Task: estimate the DFT (PBEsol) result for a (1 1 0) slab of Sr<sub>2</sub>MgZn (P4/mmm) (t<sub>film</sub> = 8.2 Å).
Answer: workfunction 2.72 eV

Task: estimate the hybrid DFT (HSE06) result for Ra<sub>2</sub>TeH<sub>2</sub> (I4/mmm).
Answer: unit-cell parameter a 4.499 angstrom, length of lattice vector c 14.46 angstrom, crystallographic density D<sub>x</sub> 6.600 g cm⁻³, average nearest-neighbor distance ⟨d<sub>NN</sub>⟩ 2.957 angstrom and shortest interatomic contact 2.753 angstrom

Task: estimate the HISS result for the (100) surface of NiHfAs2 (P4/nmm) (7.6 Å film).
Answer: workfunction 4.76 eV

Q: What does WC give for Pd<sub>5</sub>Sn (C2/m)?
A: The density of states within about 0.2 eV of the Fermi energy is 0.747 states/eV per atom.

Q: What does BEEF-vdW give for an Ag-for-Pd substitution (AgPd) in HfPd (Cmcm) (site fraction 1/12)?
A: The density of states within about 0.4 eV of the Fermi energy is 0.805 states/eV per atom.

Task: estimate the DFT (r2SCAN) result for a neutral Sr-on-Mg antisite (site 1 of 3) in SrMg6Al2 (P4/mmm) (72-atom cell).
Answer: average outward movement of the atoms coordinating the defect site 0.168 angstrom and maximum displacement of a host atom from its unrelaxed position 0.198 angstrom

Task: estimate the hybrid DFT (HSE06) result for a (0 1 0) slab of BaMg<sub>5</sub>Ga<sub>2</sub> (Immm) (t<sub>film</sub> = 12.2 Å).
Answer: calculated E<sub>gap</sub> 0.00 eV

Task: estimate the DFT (r2SCAN) result for Ni substituting for Cu in Ti3CuAl2 (P2/m) (1 in 4).
Answer: unit-cell parameter a 4.844 angstrom, cell parameter along the b axis 5.502 angstrom, length of lattice vector c 6.875 angstrom, average bond length at the dopant site (12 nearest neighbors) 2.758 angstrom and ΔV<sub>atom</sub>/V<sub>atom</sub> -0.557 %

Task: estimate the DFT (r2SCAN) result for a neutral In-on-Ga antisite (site 2 of 2) in InGa2P3 (Pmn21) (24-atom cell).
Answer: average outward movement of the atoms coordinating the defect site 0.134 angstrom and maximum displacement of a host atom from its unrelaxed position 0.147 angstrom

Task: estimate the hybrid DFT (HSE06) result for a Zr-for-Ti substitution (ZrTi) in Ti<sub>2</sub>Zn<sub>5</sub>Sn (Pbam) (site fraction 1/8).
Answer: ΔE<sub>sub</sub> -0.45 eV

Task: estimate the hybrid DFT (HSE06) result for a neutral Ti vacancy (VTi) (site 2 of 2) in MgZrTiO<sub>5</sub> (Cm) (cell size N<sub>atoms</sub> = 48).
Answer: average outward movement of the atoms coordinating the defect site -0.009 angstrom and maximum displacement of a host atom from its unrelaxed position 0.774 angstrom

Q: What does WC give for a (0 0 1) slab of rocksalt KBr (t<sub>film</sub> = 9.8 Å)?
A: The electron affinity is 1.54 eV.
When KBr (Fm-3m) is measured, the electron affinity is 0.8 eV.

Q: What does DFT (PBEsol) give for a Sb-for-Sn substitution (SbSn) in K<sub>2</sub>SrSnBr<sub>6</sub> (R3) (site fraction 1/4) (remark: doubtful)?
A: The calculated widest DOS gap near the Fermi level E<sub>F</sub> is 1.527 eV.

Q: What does DFT (PBEsol) give for a neutral Pd-on-Co antisite in CoPdNi5 (I4mm) (35-atom cell)?
A: The density of states within about 0.4 eV of the Fermi energy is 1.388 states/eV per atom, the spin polarization near the Fermi level is -62.79 %, the net magnetic moment of the simulation cell (spin only) is 24.38 Bohr magnetons and the largest single-site spin moment (m<sub>max</sub>) is 1.765 Bohr magnetons.

Q: What does r2SCAN+D3(BJ)-ATM give for SrPO3F (P21/c)?
A: The ΔE<sub>f</sub> is -3.14 eV atom⁻¹.

Q: What does SOGGA give for a (0 1 0) slab of Hf<sub>4</sub>Zr<sub>2</sub>CN<sub>5</sub> (C2/m) (t<sub>film</sub> = 4.8 Å)?
A: The density of states within about 0.2 eV of the Fermi energy is 0.538 states/eV per atom.

Q: What does PBEsol+D3 give for a (1 0 0) slab of MgZnO<sub>2</sub> (Pna2<sub>1</sub>) (t<sub>film</sub> = 11.3 Å)?
A: The electron affinity is 3.44 eV.

Task: estimate the DFT (PBEsol) result for a neutral Ag interstitial (Ag<sub>i</sub>) in KAgRuF<sub>6</sub> (P312) (cell size N<sub>atoms</sub> = 27).
Answer: calculated widest DOS gap near the Fermi level E<sub>F</sub> 0.479 eV and calculated ε(lowest unoccupied) − ε(highest occupied) 0.000 eV

Q: What does DFT (r2SCAN) give for As substituting for Te (site 3 of 6) in Cd4Hg3SeTe6 (P1) (1 in 12)?
A: The unit-cell parameter a is 4.560 angstrom, the cell parameter along the b axis is 10.24 angstrom, the length of lattice vector c is 11.20 angstrom, the average bond length at the dopant site (4 nearest neighbors) is 2.586 angstrom and the ΔV<sub>atom</sub>/V<sub>atom</sub> is -1.809 %.

Q: What does HSE12s give for a Pt-for-Rh substitution (PtRh) in ScRhSi<sub>3</sub> (Cmmm) (10% Pt doping)?
A: The density of states within about 0.4 eV of the Fermi energy is 0.312 states/eV per atom.

Task: estimate the MACE-MPA-0 (machine-learned potential) result for Mg<sub>3</sub>Au<sub>2</sub>In<sub>2</sub>Ge<sub>2</sub> (Cm) (remark: doubtful: the cell and its end members may not have kept one structure).
Answer: energy relative to the composition-weighted average of Mg<sub>3</sub>Au<sub>2</sub>Ge<sub>4</sub> and Mg<sub>3</sub>Au<sub>2</sub>In<sub>4</sub> in their C2/m forms 10.05 meV/atom

Task: estimate the r2SCAN+SOC result for a neutral Ga vacancy (VGa) (next to 2 Ga and 8 Nb) in Nb<sub>10</sub>Ga<sub>3</sub>Sn<sub>3</sub> (P1) (cell size N<sub>atoms</sub> = 32).
Answer: density of states within about 0.4 eV of the Fermi energy 0.628 states/eV per atom

Q: What does rev-vdW-DF2 give for a (11-20) slab of BaPdAs (P-6m2) (t<sub>film</sub> = 8.6 Å)?
A: The density of states within about 0.2 eV of the Fermi energy is 0.827 states/eV per atom.

Q: What does r2SCAN+D3(BJ) give for a neutral K interstitial in RbKMgH4 (I4mm) (63-atom cell, from the pure elements)?
A: The formation enthalpy is 3.00 eV.

Q: What does optPBE-vdW give for Tl<sub>4</sub>CdHgSi<sub>2</sub>Te<sub>8</sub> (P-42m) (remark: doubtful: it includes the strain energy of another functional's geometry)?
A: The energy relative to the composition-weighted average of Tl<sub>2</sub>HgSiTe<sub>4</sub> and Tl<sub>2</sub>CdSiTe<sub>4</sub> in their I-42m forms is 0.070 meV/atom.

Q: What does r2SCAN+D4 give for a neutral Cl vacancy (VCl) in RbCdInCl<sub>6</sub> (P312) (27-atom simulation cell, with respect to the elemental phases) (remark: doubtful: it includes the strain energy of another functional's geometry)?
A: The formation enthalpy is 3.30 eV.

Q: What does r2SCAN+D4 give for a (1 0 0) slab of SrIn<sub>8</sub> (I4/mmm) (t<sub>film</sub> = 9.8 Å)?
A: The calculated E<sub>gap</sub> is 0.00 eV.

Q: What does DFT (r2SCAN) give for a (0 1 0) slab of Sr<sub>2</sub>SiO<sub>4</sub> (Fddd) (t<sub>film</sub> = 7.6 Å)?
A: The calculated E<sub>gap</sub> is 2.70 eV.

Task: estimate the r2SCAN+D3(BJ) result for a neutral S-on-Se antisite (site 3 of 3) in Pt3TeS2Se3 (Cm) (27-atom cell).
Answer: average outward movement of the atoms coordinating the defect site -0.024 angstrom and maximum displacement of a host atom from its unrelaxed position 0.034 angstrom

Q: What does DFT (r2SCAN) give for FeAl<sub>2</sub>B<sub>2</sub> (P4/mbm)?
A: The density of states within about 0.4 eV of the Fermi energy is 0.322 states/eV per atom, the spin polarization near the Fermi level is 4.19 % and the largest single-site spin moment (m<sub>max</sub>) is 0.501 Bohr magnetons.

Task: estimate the HSEsol result for Mo<sub>2</sub>VSnS<sub>8</sub> (Imm2).
Answer: magnetic moment per atom 0.09 μB/atom

Q: What does DFT (r2SCAN) give for a neutral As-on-Ga antisite (site 3 of 7) in Ga7AlAs8 (Cm) (48-atom cell, from the pure elements) (remark: doubtful: it includes the strain energy of another functional's geometry)?
A: The formation enthalpy is 2.51 eV.